trigonal TaVSSe3 (#156); optB88-vdW; density of states within about 0.2 eV of the Fermi level 0.550 states/eV per atom; spin polarisation near the Fermi level 3.69 %; largest spin moment on one atom 0.916 μB
rhombohedral Cd3N2 (#167); vdW-DF-cx; density of states within about 0.2 eV of the Fermi level 0.137 states/eV per atom
rhombohedral Zr3O (#167), [11-20] axis strained by +2.25%, remaining dimensions unchanged; r²SCAN+SOC; density of states within about 0.2 eV of the Fermi level 0.397 states/eV per atom; energy relative to the unstrained cell 5.929 meV/atom; uniaxial stress, positive in tension 4.619 GPa
rhombohedral Ga3AlBSb5 (#160); TASK; density of states within about 0.2 eV of the Fermi level 0.028 states/eV per atom
hcp Pd (P63/mmc); PBEsol; density of states within about 0.2 eV of the Fermi level 2.378 states/eV per atom; mean Fermi velocity 2.504 10⁵ m/s; energy relative to the bcc structure -18.92 meV/atom
monoclinic Sr3Ga2As4 (#12), uniaxial strain ∥ [010]: -0.5%; PBEsol; density of states within about 0.2 eV of the Fermi level 0.101 states/eV per atom; energy relative to the unstrained cell 0.181 meV/atom; uniaxial stress, positive in tension -0.366 GPa
AuIn2 (Fm-3m), +3% biaxial strain in the (110) plane; SCAN; density of states within about 0.2 eV of the Fermi level 0.316 states/eV per atom; mean Fermi velocity 11.52 10⁵ m/s; energy relative to the unstrained cell 9.726 meV/atom; mean in-plane stress, positive in tension 3.104 GPa
CsCl-type RhIn (Pm-3m), +3% biaxial strain in the (001) plane; LDA; density of states within about 0.2 eV of the Fermi level 0.545 states/eV per atom; mean Fermi velocity 4.174 10⁵ m/s